PET-OMat-S (machine-learned potential) gives Ni2Mo2AgCu3 [P4mm, no. 99] an elastic modulus C44 of 87.69 GPa, a Poisson's ratio (Hill) of 0.327, a longitudinal wave velocity of the polycrystalline aggregate of 5.100 km/s, a polycrystalline shear wave velocity of 2.585 km/s and a Debye temperature from elastic wave velocities of 364.7 K.